Simulation summary

vacancy-compensated Cr-doped Hf<sub>0.5</sub>Zr<sub>0.5</sub>O<sub>2</sub> (monoclinic, P21/c) with 18.8% Cr on cation sites and 4.69% vacancies on O sites, fully relaxed, single Hf<sub>13</sub>Zr<sub>13</sub>Cr<sub>6</sub>O<sub>61</sub> SQS by LDA (remark: not checked against measurements) → intermediate pseudocubic lattice parameter 5.053 Å, longest pseudocubic lattice parameter 5.211 Å